First-principles data

We ran HSE on RhNiCu2 (Fm-3m, No. 225) (fixed RhNiZn2 cell) and found that its calculated band gap E_g is 0.00 eV. We ran GGA-PBEsol on cesium hexafluoroosmate(V) (CsOsF6) (R-3, No. 148) and found that its calculated band gap E_g is 1.27 eV. We ran HSE on Sc4Rh4TeS3 (P-43m, No. 215) and found that its calculated band gap E_g is 0.35 eV. We ran Hartree-Fock on Mg4STe3 (P3m1, No. 156) and found that its calculated band gap E_g is 8.17 eV.